Computed values

Task: estimate the harmonic transition-state theory on RPBE//rev-vdW-DF2 result for the Rh(hfac)(CO)2* → Rh(CF3C(O)CC(CF3)O)(CO)2* + H* step on a rhodium(211) surface precovered with 5.6 CH3 per nm² (1.78 nm² cell, hfac: hexafluoroacetylacetonate) (remark: may be too fast, as any rise to the separated fragments isn't counted; the reactant is unbound in this method, so this means little).
Answer: log10(k_f/s⁻¹) at 200 °C -3.2, log10(k_f/s⁻¹) at 300 °C -0.5 and log10(k_f/s⁻¹) at 400 °C 1.4

Q: What does harmonic transition-state theory on optB88-vdW//rev-vdW-DF2 give for the reaction MoO2(acac)2* → MoO(acac)2* + O* on Mo(321) (acac: acetylacetonate) (remark: the same calculation in rev-vdW-DF2 missed its lab check on barriers; the barrier may be far too high, as the path may not begin at the reactant's lowest pose)?
A: The log10(k_f/s⁻¹) at 200 °C is 6.6, the log10(k_f/s⁻¹) at 300 °C is 7.9, the log10(k_f/s⁻¹) at 400 °C is 8.8 and the log10 of the reverse rate constant in s⁻¹ at 300 °C, per site at unit coverages is -2.1.

Task: estimate the harmonic transition-state theory on rev-vdW-DF2 result for the reaction Ru(cymene)(chd)* → Ru(cymene)* + chd* on Ru(0001) precovered with 5.7 NH per nm² (1.59 nm² cell, chd: 1,3-cyclohexadiene, cymene: p-cymene) (remark: this method missed its lab check on clean surfaces' barriers; the barrier may be too high, as the path starts above the reactants' lowest state; may be too fast, as any rise to the separated fragments isn't counted).
Answer: log10(k_f/s⁻¹) at 200 °C -11.8, log10(k_f/s⁻¹) at 300 °C -7.6, log10(k_f/s⁻¹) at 400 °C -4.6 and log₁₀ of the reaction probability per gas-surface collision at 300 °C, without blocking by the layer -16.1

Q: What does harmonic transition-state theory on rev-vdW-DF2 give for the reaction SiH2Cl2* → SiH2Cl* + Cl* on Si-terminated CoSi2(111) precovered with 3.4 (EtCp) per nm² (lateral cell area: 1.49 nm²) (remark: this method missed its lab check on clean surfaces' barriers; the layer has a lower arrangement that the search missed; only an estimate, as no saddle converged)?
A: The log10(k_f/s⁻¹) at 200 °C is -9.3, the log10(k_f/s⁻¹) at 300 °C is -5.5, the log10(k_f/s⁻¹) at 400 °C is -2.7 and the log₁₀ of the reaction probability per gas-surface collision at 300 °C, without blocking by the layer is -18.3.

Task: estimate the harmonic transition-state theory on RPBE//rev-vdW-DF2 result for dissociation of adsorbed CH3CNCH2 into adsorbed CH3C and CH2N on the (101) surface of θ-CuAl2, Al/Cu-terminated.
Answer: log10(k_f/s⁻¹) at 200 °C -3.2, log10(k_f/s⁻¹) at 300 °C -0.4 and log10(k_f/s⁻¹) at 400 °C 1.7

Q: What does harmonic transition-state theory on r2SCAN+rVV10//rev-vdW-DF2 give for H atom transfer from adsorbed CH3OH to the Al-terminated NiAl(100) surface, leaving CH3O* (remark: the same calculation in rev-vdW-DF2 missed its lab check on barriers)?
A: The log10(k_f/s⁻¹) at 200 °C is 11.1, the log10(k_f/s⁻¹) at 300 °C is 11.4, the log10(k_f/s⁻¹) at 400 °C is 11.6, the log10 of the reverse rate constant in s⁻¹ at 300 °C, per site at unit coverages is -2.8 and the log10 of the reactive sticking coefficient at 300 °C is 0.0.

Q: What does harmonic transition-state theory on rev-vdW-DF2 give for the reaction Ti(CH3)Cp2* → Ti(CH3)(Cp)* + (Cp)* on Si/Ti-terminated C54-TiSi2(131) (axes a < b < c) (remark: this method missed its lab check on barriers; an adsorbate's ring lies on the surface, and has nearly left its metal)?
A: The log10(k_f/s⁻¹) at 200 °C is 11.1, the log10(k_f/s⁻¹) at 300 °C is 11.5 and the log10(k_f/s⁻¹) at 400 °C is 11.7.

Task: estimate the harmonic transition-state theory on rev-vdW-DF2 result for the reaction Ir(MeCp)(cod)* → Ir(cod)* + (MeCp)* on Ir(211) precovered with 7.7 CO per nm² (1.82 nm² cell, cod: 1,5-cyclooctadiene) (remark: this method missed its lab check on clean surfaces' barriers; no saddle, and the path may rise further; may be too fast, as any rise to the separated fragments isn't counted).
Answer: log10(k_f/s⁻¹) at 200 °C 0.6, log10(k_f/s⁻¹) at 300 °C 2.4, log10(k_f/s⁻¹) at 400 °C 3.7 and log₁₀ of the reaction probability per gas-surface collision at 300 °C, without blocking by the layer -4.8